Simulation summary

We ran r²SCAN on ordered Hf0.5Zr0.5O2 (Cmmm) (under biaxial strain of +1.5% in the (100) plane, other dimensions fixed) and found that its energy relative to the unstrained cell is 9.980 meV/atom and its mean in-plane stress, positive in tension is 8.521 GPa.

When Ba2ZrTiN4 (P4mm) (-1.2% biaxial strain in the (001) plane) is calculated with MACE-MPA-0 (machine-learned potential), the energy relative to the unstrained cell is 3.303 meV/atom and the mean in-plane stress, positive in tension is -2.521 GPa.

When 8H-silicon carbide (P63mc) (uniaxial strain ∥ [1-100]: +1.5%) is calculated with GGA-PBEsol, the energy relative to the unstrained cell is 3.304 meV/atom and the uniaxial stress, positive in tension is 6.809 GPa.

When SnSi7 (R3) (+3% biaxial strain in the (0001) plane) is calculated with MS2, the energy relative to the unstrained cell is 17.89 meV/atom and the mean in-plane stress, positive in tension is 4.720 GPa.

When Al3 As3 In1 Sb1 (P3m1) ((10-10)-plane biaxial strain: +1.5%) is calculated with r2SCAN+SOC, the energy relative to the unstrained cell is 4.784 meV/atom and the mean in-plane stress, positive in tension is 1.949 GPa.

When Hf3 Pt1 Se8 (P-3m1) ((0001)-plane biaxial strain: +1.6%) is calculated with r2SCAN+D3(BJ), the energy relative to the unstrained cell is 5.895 meV/atom and the mean in-plane stress, positive in tension is 2.380 GPa.

We ran r²SCAN on Zn4SeS2Te (Cm) (+3.6% uniaxial strain along [100]) and found that its energy relative to the unstrained cell is 7.265 meV/atom and its uniaxial stress, positive in tension is 2.901 GPa.

When Al1 B1 Ga1 P3 (P3m1) ((0001)-plane biaxial strain: +0.75%) is calculated with MACE-MPA-0 (machine-learned potential), the energy relative to the unstrained cell is 1.068 meV/atom and the mean in-plane stress, positive in tension is 1.274 GPa.

When Zn4AsPN6 (Cm) (-1% biaxial strain in the (010) plane) is calculated with PBEsol+D3(BJ), the energy relative to the unstrained cell is 2.225 meV/atom and the mean in-plane stress, positive in tension is -3.374 GPa.

We ran GGA-PBEsol on S5 Te1 Zn6 (Cm) (uniaxial strain ∥ [010]: -1%) and found that its energy relative to the unstrained cell is 0.584 meV/atom and its uniaxial stress, positive in tension is -0.913 GPa.

When ordered Cd0.2Mg0.8O (I-4m2) ([001]–[100] shear strain: +4.5%) is calculated with GGA-PBEsol, the energy relative to the unstrained cell is 4.680 meV/atom and the shear stress is 2.635 GPa.

When Cd1 Hg1 Se3 Zn1 (Cc) (uniaxial strain ∥ [010]: +1%) is calculated with r2SCAN+D3(BJ)-ATM, the energy relative to the unstrained cell is 0.425 meV/atom and the uniaxial stress, positive in tension is 0.515 GPa.

We ran r²SCAN on cuprous nitride (Pm-3m) (under biaxial strain of +2.4% in the (110) plane, other dimensions fixed) and found that its energy relative to the unstrained cell is 13.00 meV/atom and its mean in-plane stress, positive in tension is 6.024 GPa.

When bismuth tribromide (C2/m) ((001)-plane biaxial strain: +0.5%) is calculated with r2SCAN+rVV10, the energy relative to the unstrained cell is 0.161 meV/atom and the mean in-plane stress, positive in tension is 0.148 GPa.

We ran AM05 on Li3H3I2ClBr3 (Cm) (+1% biaxial strain in the (001) plane, other dimensions held) and found that its energy relative to the unstrained cell is 0.363 meV/atom and its mean in-plane stress, positive in tension is 0.232 GPa.

We ran r²SCAN on MgSc2Pd3 (P4/mmm) (+3.6% uniaxial strain along [110]) and found that its energy relative to the unstrained cell is 8.867 meV/atom and its uniaxial stress, positive in tension is 4.473 GPa.